Q: What does HSE06 give for MnRuRhGa (R3m) (at p = 12 GPa)?
A: The density of electronic states g(E) within roughly 0.4 eV on either side of the Fermi level is 0.304 states/eV per atom and the maximum local spin moment is 3.924 μB.

Q: What does SevenNet-l3i5 (machine-learned potential) give for KBiNb2O6 (I-42m)?
A: The formation energy per atom is -2.04 eV per atom.

Task: estimate the optB88-vdW result for PtTiNb2S8 (P3m1) (at p = 3 GPa).
Answer: density of electronic states g(E) within roughly 0.4 eV on either side of the Fermi level 0.384 states/eV per atom

Task: estimate the SevenNet-l3i5 (machine-learned potential) result for Ru2IrO6 (P-3m1).
Answer: volume per atom 9.6 Å3/atom

Q: What does BEEF-vdW give for RbRhS2 (R3m) (using the CsRhS2 cell parameters)?
A: The calculated direct gap E_g,dir is 1.174 eV.

Q: What does r2SCAN give for In4AlP4Sb (R3m) (+0.5% axial strain in the [0001] direction)?
A: The volume per atom is 26.4 Å3/atom.

Q: What does MACE-MPA-0 (machine-learned potential) give for Ni3Pd (I4/mmm)?
A: The compression modulus is 193 GPa.

Q: What does TM give for Sr3Sb2O8 (R-3m) (+2% biaxial strain in (0001), no Poisson relaxation)?
A: The calculated direct gap E_g,dir is 2.793 eV.

Task: estimate the PBEsol result for WRuCu (I4mm) (+2% (110) biaxial strain).
Answer: volume per atom 13.9 Å3/atom

Task: estimate the PBEsol result for Zr2TiCo2Si3 (Cmc21) (+1% (001) biaxial strain).
Answer: density of electronic states g(E) within roughly 0.4 eV on either side of the Fermi level 0.790 states/eV per atom, E(ε) − E(0) 3.079 meV per atom and mean in-plane stress σ_∥ (positive = tensile) 3.414 GPa

Q: What does MACE-MPA-0 (machine-learned potential) give for BaLu2O4 (Fd-3m)?
A: The formation energy per atom is -3.48 eV per atom.

Q: What does PBEsol give for Hg2Mg4SeTe5 (P3m1)?
A: The shear modulus (VRH average) is 12.83 GPa, the modulus of elasticity (Hill average) is 34.71 GPa, the elastic tensor component C11 is 61.07 GPa, the elastic tensor component C12 is 31.41 GPa and the elastic tensor component C13 is 26.77 GPa.